crystal, symmetry, case, functional, remark, result
layer of Cl adatoms on Si-terminated IrSi (011) (axes b < a < c), -, slab area 1.57 × 10⁻¹⁴ cm² per cell, r2SCAN+rVV10//rev-vdW-DF2, not checked against measurements, "mean formation energy per adsorbate (0.6 per nm², against Cl2(g)) -2.49 eV; mean formation energy per adsorbate (2.5 per nm², against Cl2(g)) -2.46 eV; mean formation energy per adsorbate (5.1 per nm², against Cl2(g)) -2.39 eV; mean formation energy per adsorbate (6.4 per nm², against Cl2(g)) -2.22 eV; mean formation energy per adsorbate (7.6 per nm², against Cl2(g)) -2.13 eV; mean formation energy per adsorbate (8.9 per nm², against Cl2(g)) -2.01 eV"
ligand-exchange intermediate for CuI(g) + Zn(C₂H₅)₂(g) → Cu(C₂H₅)(g) + Zn(C₂H₅)I(g), -, "singlet, both breaking and forming bonds present, off the reaction path", PW6B95-D3(BJ)//ωB97X-D3(BJ), not checked against measurements, enthalpy at 298 K relative to the separated reactants -115.6 kJ/mol
OOH(a) → OH(a) + O(a) on the Ru(0001) facet, -, -, harmonic transition-state theory on RPBE//rev-vdW-DF2, the path may not begin at the reactant's pose; no saddle was found on the path, "log10 of the backward rate constant in s⁻¹ (300 °C, per site at unit coverages) -14.6"
SiO₂-covered Si(111), -, "Si atom (bonded to 1 H at 1.48 Å, 2 O at 1.64 to 1.65 Å and 1 Si at 2.34 Å; 1.4 Å into the amorphous SiO2 from the interface) in a stack", PBEsol ΔSCF on HSE06 geometries, atoms' shifts narrowly missed their lab check; one small model of the interface; the frozen core made Si's shifts 12% too large in test molecules; includes this model's interface dipole, core-level Si 2p binding-energy shift (relative to the mean line inside the Si) 1.89 eV; initial-state part of the Si 2p shift (relative to the mean line inside the Si) 0.69 eV; final-state (screening) part of the Si 2p shift (relative to the mean line inside the Si) 1.20 eV
gas-phase ion-pair process e⁻ + Sn(OH)₃ → Sn(OH)₂⁺ + OH⁻ + e⁻, -, -, ωB97M-V//ωB97X-D3(BJ), not checked against measurements, thermochemical threshold energy at 0 K 9.53 eV
gas-phase reaction SiCl3Br → SiCl3 + Br, -, -, ωB97M-V//PBE0-D3(BJ), -, bond dissociation enthalpy at 298 K 379.0 kJ/mol; Gibbs energy of reaction at 298 K and 1 bar 337 kJ/mol; Gibbs energy of reaction at 500 K and 1 bar 308 kJ/mol; Gibbs energy of reaction at 700 K and 1 bar 280 kJ/mol
initially clean Cu(110) after adsorption of 16.7 N atoms per nm², -, "removal of one surface atom as Cu(g), periodic surface cell, 0.72 nm² in area", r2SCAN+rVV10, "not checked against measurements; a rebuilt layer, which a real surface needn't reach; an upper bound; the slab may be too thin", "removal energy (at the easiest site found, with any ligands taken from the surface) 5.00 eV"
Si-doped rutile TiO₂ (1 Si replacing Ti in 8 formula units), -, "monodomain C2/m phase under (110) epitaxial strain of 0%, referred to ideal rutile axes a ≤ b, fixed-strain response at 0 K", GGA-PBEsol, the same calculation in r2SCAN+rVV10 missed its lab check; for one orientation of the dopants; undoped rutile TiO2 comes out much too soft, lowest principal static permittivity 75.9; middle principal static permittivity 101; highest principal static permittivity 150
the gas-phase oxidative addition Ru(CO)3 + N2H4 → Ru(NH2)2(CO)3, -, -, ωB97M-V//ωB97X-D3(BJ), spin-contaminated, Eckart tunneling factor at the highest transition state (100 °C) 0.99; Eckart tunneling factor at the highest transition state (200 °C) 0.95; Eckart tunneling factor at the highest transition state (300 °C) 0.93; Eckart tunneling factor at the highest transition state (400 °C) 0.93
SiHMe3 adsorbed on bare amorphous InGaZnO4, -, "undissociated, 0.86 molecules/nm²", RPBE-D3//r2SCAN+rVV10, "not checked against measurements; one small patch, and a learned potential made the glass; at best metastable, as a reacted form is lower in r2SCAN+rVV10", adsorption energy (negative if bound) -1.02 eV
ordered Sc₀.₁₂₅Al₀.₈₇₅N, Cm, "substitutional Ta on the Al site, chemically ordered alloy, host site 2a with 4-fold N coordination, d_avg = 1.91 Å, in the growth limit that most favors the defect, μ_Ta = -0.43 eV and μ_Al = -0.35 eV vs. the elements", r2SCAN with HSE06 band edges, the host itself is unstable; the chemical potentials are unsure; not checked against measurements, formation energy with Fermi level at valence band top (charge +2) -3.53 eV; formation energy with Fermi level at valence band top (charge +1) -0.17 eV; formation energy with Fermi level at valence band top (charge 0) 3.77 eV; formation energy with Fermi level at valence band top (charge -1) 8.47 eV; formation energy with Fermi level at valence band top (charge -2) 13.81 eV; formation energy with Fermi level in mid gap 1.81 eV
hydroxylated (001) surface of monoclinic HfO₂ with 7.6 bridging OH groups per nm², -, "band of the O-H stretch of hydrogen-bonded OH bonded to two Hf (the lower in wavenumber of 2 such; one mode per cell) at the reacting site after the step O-H* + HfCl4 → O-HfCl3* + HCl, computational cell 1.1 nm² in area", r2SCAN+rVV10, such values missed their lab check in r2SCAN+rVV10; the product may have lower forms, harmonic wavenumber 3050 cm-1; harmonic wavenumber with D in place of H 2224 cm-1
Mo(PF₃)(a) → Mo(a) + PF₃(a) on the Mo₃Si(110) surface terminated by Si, -, -, r2SCAN+rVV10//rev-vdW-DF2, the same calculation in rev-vdW-DF2 missed its lab check; no saddle was found on the path, energy of the proposed path's top above the adsorbed reactant 1.32 eV
ordered In₀.₇₅Al₀.₂₅As, P4̄3m, "substitutional W on the Al site, ordered alloy", r2SCAN+rVV10 with HSE06 band edges, a charge may not be stable; a further charge may be stable, highest stable charge 2 e
amorphous Si4O5N2, -, "reaction Si-O + NH3 → Si-NH2 + H-O of one molecule with one Si-O bond, at one 1.65 Å bond picked for a low transition state, with the attacked Si bonded to 2 O and 2 N, and the leaving O to 2 Si at an angle of 91° to the bond", r2SCAN+rVV10, a learned potential made the glass, zero-point correction to the energy of the molecule beside the bond before it reacts (relative to the free gas and the empty glass) 0.18 eV; zero-point correction to the transition-state energy (relative to the free gas and the empty glass) 0.03 eV; zero-point correction to the reaction energy (from the free gas and the empty glass) 0.12 eV
"In-Ga-Zn oxide (amorphous, 1:3:2 metal atomic ratio)", -, "Zn atom (bonded to 4 O; 3.88 Å from the defect) at interstitial H (charge -1; as a hydroxyl; nearest metals Zn at 2.5 Å, In at 2.7 Å, Ga at 2.8 Å, In at 2.8 Å and In at 3.0 Å)", r²SCAN, "not checked against measurements; a learned potential made the glass; metals trap two of the electrons, and in HSE06 such forms are almost never as stable as charge +1; includes a lasting rearrangement of the glass; without the cell's charged background, about 0.2 eV higher per unit of positive charge; with the core hole its sign may differ", initial-state Zn 1s binding-energy shift (relative to its element's mean in the defect-free film) 0.47 eV; initial-state Zn 1s binding-energy shift (relative to the same atom without the defect) -0.04 eV
oxidation by CH3COOOH in aqueous solution of the Si–Ge bond in SiGe under native oxide (modeled as a Si(OSiH₃)(GeH₃)₂-GeH₃ cluster), -, "etchant conc. 1 M, single-step oxidation, 3 added explicit H₂O", ωB97M-V/C-PCM//B3LYP-D4, this method missed its lab check; the change with temperature is unreliable; ωB97M-V's barriers for Ge and SiGe are far above those from measured etch rates, "log10 of the Eyring rate per bond in s⁻¹ (80 °C, 1 mol/L of etchant) -5.9"
gaseous Ru(OH)3⁺, -, "triplet, cation of: trihydroxoruthenium", ωB97X-D3(BJ), -, zero-point energy 1.102 eV; lowest harmonic wavenumber 165 cm-1; highest harmonic wavenumber 3751 cm-1
amorphous SiO2 with 4.1 OH per nm², -, "reaction [C2H3O2]* + Ru(C6H6)(chd) → [C2H3O2]Ru(C6H6)* + chd (Ru(C6H6)(chd) = (benzene)(1,3-cyclohexadiene)ruthenium) at a full inhibitor layer of acetic acid (bound by AcOH + OH* → C2H3O2* + H2O; 3.4 per nm²), 1.45 nm² cell", r2SCAN+rVV10, "not checked against measurements; from a constrained structure, not a true saddle; one patch of a glass that a learned potential made; the products lie above the transition state; the slab has a lower form", transition-state energy (relative to the separated reactants) 2.34 eV
surface reaction Si(CH₃)(OH)_ads → CH₃_ads + SiOH_ads over Mo(110), -, -, rev-vdW-DF2, -, C-Si distance in the transition state (breaking bond) 2.16 Å; magnitude of the transition state's imaginary frequency (rigid slab) 142 cm-1; net Bader charge on the adsorbate in the transition state -0.39 e; zero-point correction to the forward barrier -0.05 eV
amorphous Si₃N₄ surface with 4.3 NH₂ nm⁻² and 4.3 NH nm⁻², -, "Mo(CO)6 adsorbed on a full inhibitor layer of butyltrihydroxysilane (bound by Si(nBu)(OH)3 + NH2* → SiC4H11O3* + NH3; 3.4 per nm²), less one molecule per cell,, supercell area 1.16 nm², p_gas = 10 Pa", transition-state theory on rev-vdW-DF2//r2SCAN+rVV10, not checked against measurements; one patch of a glass that a learned potential made; the reference layer relaxed to a lower form; the slab has a lower form; with estimated vibrations, "log10 of the equilibrium fractional coverage by the intact molecule, ignoring reactions (250 °C) -6.2"
"Rh5 cluster on defective freestanding 1L-MoS₂, with 1 of every 16 top-face S atoms missing", -, "putative global minimum, unreacted with the surface", rev-vdW-DF2, the same calculation in r2SCAN+rVV10 missed its lab check; each separated part has a vacancy of its own, binding energy per atom against isolated adatoms (positive if bound) -0.56 eV; energy to split into adsorbed clusters of 3 and 2 atoms -0.73 eV
"aqueous conversion of [MoCl3(OH)2(H2O)]⁻ (octahedral, triplet) to [MoOCl3(H2O)2]⁻ (octahedral, singlet)", -, balancing H2O in the liquid state, ωB97M-V/SMD//B3LYP-D4 with no outer waters, not checked against measurements, standard Gibbs energy change at 25 °C 5.5 kJ/mol
interstitial H in amorphous In-Ga-O with an In/Ga atomic ratio of 1/1, -, "simulation cell of 180 atoms, sample ID 8", DD-PBE0 + transition-state theory with r2SCAN prefactors, "a learned potential made the glass; the activation energy is too high, to judge by measurements", "log10 of the defect's diffusivity in cm²/s (charge +1, at 100 °C) -21.8; log10 of the defect's diffusivity in cm²/s (charge +1, at 200 °C) -17.3; log10 of the defect's diffusivity in cm²/s (charge +1, at 300 °C) -14.4; log10 of the defect's diffusivity in cm²/s (charge +1, at 400 °C) -12.3"
diamond cubic Si, -, "Ag at a substitutional site, net spin moment: 2 μB for charge +1, 1 μB for charge 0", DD-r2SCAN, the spin is unsure; such values missed their lab check, vertical emission energy if radiative (electron capture at charge +1) 0.81 eV; vertical photoionization energy (electron release from charge 0) 0.96 eV; vertical emission energy if radiative (hole capture at charge 0) 0.19 eV; vertical photoionization energy (hole release from charge +1) 0.34 eV
initially clean Al(111) after adsorption of 10.9 F atoms per nm², -, "periodic surface cell, 0.83 nm² in area", r2SCAN+rVV10, "a rebuilt layer, which a real surface needn't reach", number of broken back bonds in the cell 17
bare (001) surface of C54-TiSi₂, -, "N atom (bonded to 2 C and Hf, and to Ti of the surface; one of 2 alike) of intact adsorbed HfCp(NMe2)3, coverage 0.64 × 10¹⁴ cm⁻²", r2SCAN ΔSCF on r2SCAN+rVV10 geometries, "not checked against measurements; the thin slab distorts; the surface is metastable, as it has a lower form; partly dissociated, with a bond stretched by over 18%", "core-level N 1s binding-energy shift (relative to N bonded to 2 C and Hf in gaseous HfCp(NMe2)3, after adding the adsorbate-free surface's work function) -0.74 eV; initial-state part of the N 1s shift (relative to N bonded to 2 C and Hf in gaseous HfCp(NMe2)3, after adding the adsorbate-free surface's work function) 1.28 eV; final-state (screening) part of the N 1s shift (relative to N bonded to 2 C and Hf in gaseous HfCp(NMe2)3, after adding the adsorbate-free surface's work function) -2.02 eV"
gaseous Sn(CH2tBu)Cl3, -, name: trichloro(neopentyl)tin, B2GP-PLYP-D3(BJ)//ωB97X-D3(BJ), not checked against measurements; the ion is at best metastable, adiabatic ionization energy 9.65 eV
"In-Ga-Zn oxide (amorphous, 2:1:3 metal atomic ratio)", -, "In atom (bonded to 6 O at 2.09 to 2.25 Å), no defects, quench #1", r²SCAN, "such values missed their lab check, which had only other elements; a learned potential made the glass", quadrupole coupling C_Q of ¹¹⁵In -144 MHz; field-gradient asymmetry η 0.35
the gas-phase silylation IrCl3 + SiH4 → Ir(SiH3)Cl2 + HCl, -, -, r2SCAN-D4//ωB97X-D3(BJ), not checked against measurements; strong spin-orbit coupling is left out, reaction enthalpy at 298 K -80.6 kJ/mol
"In-Ga-Zn oxide (amorphous, 3:1:2 metal atomic ratio)", -, "O atom (bonded to 2 In, 1 Ga and 1 Zn; 3.09 Å from the defect) at interstitial H (charge -1; as H on metal; nearest metals Ga at 1.8 Å, In at 1.8 Å, Zn at 2.9 Å, In at 3.0 Å and In at 3.3 Å)", LAK on r2SCAN geometries, such values missed their lab check; a learned potential made the glass; usually not the lowest form at this charge, quadrupole coupling C_Q of ¹⁷O -1.41 MHz
a-HfO₂/ML-WS₂, -, Hf atom (bonded to 6 O at 1.93 to 2.26 Å; 6.6 Å into the amorphous HfO2 from the interface) in a stack, r2SCAN ΔSCF on HSE06+D3(BJ) geometries, atoms' shifts narrowly missed their lab check; one small model of the interface; the frozen core made Hf's shifts 21% too large in test molecules, core-level Hf 4f binding-energy shift (relative to the mean line inside the amorphous HfO2) 0.08 eV